VWCu2 (Cmmm) was studied in PBEsol, where its Poisson's ratio (Hill average) equals 0.377, its longitudinal speed of sound in a polycrystal equals 5.009 km/s, its transverse speed of sound in a polycrystal equals 2.224 km/s and its elastic Debye temperature equals 318.8 K.

Ti2CuAl (Pmmm) was studied in PBEsol, where its Poisson's ratio (Hill average) equals 0.303, its longitudinal speed of sound in a polycrystal equals 6.272 km/s, its transverse speed of sound in a polycrystal equals 3.333 km/s and its elastic Debye temperature equals 452.6 K.

Within r2SCAN, rock salt YP (Fm-3m) is found to have a Poisson's ratio (Hill average) of 0.211, a longitudinal speed of sound in a polycrystal of 6.363 km/s, a transverse speed of sound in a polycrystal of 3.851 km/s and an elastic Debye temperature of 446.2 K.

HfZr2O (Cmmm) was studied in PBEsol, where its Poisson's ratio (Hill average) equals 0.263, its longitudinal speed of sound in a polycrystal equals 5.168 km/s, its transverse speed of sound in a polycrystal equals 2.930 km/s and its elastic Debye temperature equals 377.1 K.

Within GAM, Mg6NPSb2 (Fm-3m) is found to have a Poisson's ratio (Hill average) of 0.225, a longitudinal speed of sound in a polycrystal of 5.493 km/s, a transverse speed of sound in a polycrystal of 3.274 km/s and an elastic Debye temperature of 399.1 K.

Within r2SCAN, LaAuSn (F-43m) is found to have a Poisson's ratio (Hill average) of 0.322, a longitudinal speed of sound in a polycrystal of 3.603 km/s, a transverse speed of sound in a polycrystal of 1.847 km/s and an elastic Debye temperature of 202.5 K.

Within HSE06, Nb6RuAu (Pm-3) is found to have a Poisson's ratio (Hill average) of 0.312, a longitudinal speed of sound in a polycrystal of 5.770 km/s, a transverse speed of sound in a polycrystal of 3.017 km/s and an elastic Debye temperature of 389.9 K.